First-principles data

zinc-blende indium(III) antimonide in F-43m, No. 216, Cr at an interstitial site (Cr_i)
functional: HSE06 hybrid DFT
remark: this charge state isn't settled
d_min(Cr–Sb), q = +1: 2.85 Å